r2SCAN predicts that Ca3Mg4 in I4/mmm has an average volume per atom of 30.2 Å³/atom.
HSE06+D3(BJ) predicts that monoclinic bismuth telluride BiTe₂ in C2/m, no. 12 (remark: doubtful: it includes the strain energy of another functional's geometry) has a heat of formation of -0.14 eV per atom.
PBEsol+D4 gives Ba3SiS3O2 in Cmm2 a heat of formation of -2.27 eV per atom.
HSE06+D3 predicts that a sheet of HfPtS3Se in Pm (1 layer) has a calculated E_gap of 1.63 eV.
PET-OMat-S (machine-learned potential) gives a neutral vacancy on the zinc sublattice (VZn) (site 2 of 3) in tetragonal intermetallic Sr₂Au₃Zn₄Sn in P4̄m2, no. 115 (30-atom cell, from the pure elements) a defect formation energy of 0.80 eV.
r2SCAN predicts that a neutral molybdenum-on-tantalum antisite (MoTa) in rhombohedral intermetallic Ti₂TaMo₂ in R3̄m, no. 166 (35-atom cell, from the pure elements) has a defect formation energy of 0.21 eV.
SCAN+rVV10 predicts that a gallium-on-gold substitution (GaAu) (8-fold site) in monoclinic intermetallic Sr₃Au₉Ag₂ in C2/m, no. 12 (1 in 18) has an electronic density of states near the Fermi level (within about 0.4 eV) of 0.299 states/eV per atom.
HSE06 gives an aluminum-on-gallium substitution (AlGa) (site 2 of 5) in triclinic intermetallic Rh₃Ga₅ in P1̄, no. 2 (1 in 20) an electronic density of states near the Fermi level (within about 0.4 eV) of 0.198 states/eV per atom.